When hexagonal Zr3RuGa3Ge2 [P-62m] is calculated with r2SCAN meta-GGA, the modulus of rigidity (G) is 38.0 GPa, the Young's modulus (Y) is 104 GPa and the universal elastic anisotropy index is 2.0.
We ran r²SCAN with HSE06 band edges on In on the Ba site in double perovskite Ba2InTaO6 (in the growth environment that most promotes this defect) (remark: further charges may be stable) and found that its formation energy with the Fermi level at midgap is 1.60 eV.